DFT results

With r²SCAN, we obtain for WGeO4 (No. 123) a density of states within about 0.2 eV of the Fermi energy of 0.550 states/eV per atom.
With LDA, we obtain for fcc cobalt a Debye temperature from elastic constants of 568.5 K. Experiment gives it a Debye temperature of 410 K (cubic).